Simulation summary

compound; case; functional; remark; result
thermal ALD of Mo on Mo(110) from MoCl5, then Zn(C2H5)2; doses: 10 Pa for 2 s then 100 Pa for 10 s, with 5 s purges; a mean-field microkinetic model on rev-vdW-DF2 (worse than guessing on published processes); "this model missed its lab check; no growth of Mo, with solid C favoured; that may be false, as this functional puts deposition too far uphill"; "net growth per cycle of molybdenum at a deposition temperature of 300 °C 0.00 atoms/nm²; net growth per cycle of molybdenum at a deposition temperature of 400 °C 0.00 atoms/nm²"
thermally activated (plasma-free) ALD of MoSi2 on tetragonal MoSi2(112) with Si termination, exposures in the order MoCl4, SiH4, H2; doses: 10 Pa for 2 s then 100 Pa for 10 s then 100 Pa for 10 s, with 5 s purges; a mean-field microkinetic model on RPBE//rev-vdW-DF2 (worse than guessing on published processes); "this model missed its lab check; some by-products' volatility is assumed; saturation is unsure, as dense layers rebuild the surface; no growth of MoSi2; that may be false, as this functional puts deposition too far uphill"; "net growth per cycle of molybdenum at a deposition temperature of 100 °C 0.00 atoms/nm²; net growth per cycle of silicon at a deposition temperature of 100 °C 0.00 atoms/nm²; net growth per cycle of molybdenum at a deposition temperature of 200 °C 0.00 atoms/nm²; net growth per cycle of silicon at a deposition temperature of 200 °C 0.00 atoms/nm²; net growth per cycle of molybdenum at a deposition temperature of 300 °C -0.018 atoms/nm²; net growth per cycle of silicon at a deposition temperature of 300 °C -0.038 atoms/nm²"
thermal ALD of Mo3Si on Si-terminated Mo3Si(110) from Mo(PF3)6, then SiH3N(CH3)2; doses: 10 Pa for 2 s then 100 Pa for 10 s, with 5 s purges; a mean-field microkinetic model on rev-vdW-DF2 (worse than guessing on published processes); "this model missed its lab check; saturation is unsure, as dense layers rebuild the surface; no growth of Mo3Si, with solid C favoured; that may be false, as this functional puts deposition too far uphill"; "net growth per cycle of molybdenum at a deposition temperature of 300 °C 0.00 atoms/nm²; net growth per cycle of silicon at a deposition temperature of 300 °C 0.00 atoms/nm²; net growth per cycle of molybdenum at a deposition temperature of 400 °C 0.00 atoms/nm²; net growth per cycle of silicon at a deposition temperature of 400 °C 0.00 atoms/nm²"